First-principles data

GGA-PBEsol predicts that Cu₄InO₈Y₃ (#166) has a mean clamped-ion dielectric constant of 5.194, a Tr(κL)/3 at 300 K of 7.340 W m-1 K-1, a phonon thermal conductivity κph in the plane normal to c at 300 K of 6.789 W m-1 K-1, a lattice thermal conductivity parallel to c (300 K) of 8.442 W m-1 K-1, an orientation-averaged phonon thermal conductivity at 300 K for isotopically pure material of 7.404 W m-1 K-1 and a directionally averaged long-wavelength refractive index of 2.279.

HISS predicts that CoIrNbRu (#47) (external pressure of 3 GPa) has an atomic volume of 13.3 Å³ per atom.

HSE predicts that SeV (#194) ([0001] axis strained uniaxially by -2%) (remark: not the ground state) has a lowest optical phonon frequency at Γ (imaginary shown as negative) of 159.9 cm⁻¹.

MVS gives AuCo₂Fe₂Ti (#44) (under biaxial strain of +1% in the (001) plane) (remark: doubtful) a net magnetization of 1.23 μB per atom.

r²SCAN+D3(BJ)-ATM predicts that brookite TiO2 (Pbca) (-1.6% uniaxial strain along [001]) (remark: without LO-TO splitting) has a highest optical phonon frequency at Γ of 878 cm⁻¹. In experiments on unstrained TiO2 (rutile, P42/mnm), the highest zone-centre phonon is 826 cm⁻¹ (Raman-active B2g mode).

DD-RSH-CAM gives GaInMg₄N₈Sb₂ (#6) a calculated Eg^dir of 2.925 eV.

GGA-PBEsol predicts that SnSr₂ (#225) has a C44 of 13.67 GPa, a νH of 0.248, a speed of sound (longitudinal, polycrystalline) of 3.517 km/s, a transverse elastic wave velocity in the polycrystal of 2.035 km/s and an elastic-constant Debye temperature TD of 194.3 K.

GGA-PBEsol predicts that WV2TaC4 (Pmm2) has an E_f of -0.39 eV atom⁻¹.

HSE gives ScY₂Zn₃ (#123) an atomic volume of 21.7 Å³ per atom.

HSE predicts that GaNi₂Y₂ (#71) (+1.5% (001) biaxial strain, out-of-plane dimension fixed) (remark: without LO-TO splitting) has a highest optical phonon frequency at Γ of 181 cm⁻¹.

HSE gives Hg₇MgSSe₇ (#156) (lattice parameters set to MgCd₇SSe₇ values) a calculated Eg^dir of 0.164 eV.

r²SCAN+D3(BJ)-ATM gives Sr3LaY3O9 (R3) a calculated bandgap of 4.11 eV.

TASK gives Cs2GeSeTe (P21/m) a calculated bandgap of 1.40 eV.

GGA-PBEsol predicts that Au₂LaZn₂ (#69) has a DOS within ~0.4 eV of EF of 0.544 states/eV per atom.

GGA-PBEsol predicts that LaPt₂TiZn (#119) has a DOS within ~0.2 eV of EF of 1.067 states/eV per atom.

WC predicts that Hf₃N₄ (#166) (remark: without LO-TO splitting) has a highest optical phonon frequency at Γ of 725 cm⁻¹.

DD-r²SCANH predicts that scheelite-type AsBiO₄ has a calculated bandgap of 5.11 eV.

HSE06+D3 predicts that In2TeSe (Cm) (+3% uniaxial strain along [010]) has a lowest optical phonon frequency at Γ (imaginary shown as negative) of 59.99 cm⁻¹.

GGA-PBEsol gives BaRu2BP (I4mm) a DOS within ~0.2 eV of EF of 0.239 states/eV per atom, a Hill shear modulus of 52.60 GPa, a Young's modulus E in the Hill approximation of 133.2 GPa, a C11 of 229.5 GPa, a C12 of 76.28 GPa and a C13 of 50.40 GPa.

r²SCAN gives C₄NbW₃ (#35) a room-temperature resistivity of 18.1 μΩ-cm.

r²SCAN gives La₃PS₂ (#71) a compression modulus of 81 GPa.

optPBE-vdW predicts that CrB-type SiY ([010] axis strained uniaxially by -4.5%) has an atomic volume of 21.2 Å³ per atom.

r²SCAN predicts that CaAg3Si2 (Cmmm) has a crystal density of 6.224 g/cc, a nearest-neighbor distance averaged over all atoms of 2.746 angstrom, a cell parameter a of 5.294 angstrom, a lattice parameter b of 9.603 angstrom, a unit-cell parameter c of 4.406 angstrom and a mean distance between the silicon site and the 8 closest atoms of 2.680 angstrom.

PET-OMat-S+D3(BJ) (machine-learned potential) gives AlCLi (#216) (remark: without LO-TO splitting) a highest optical phonon frequency at Γ of 602 cm⁻¹.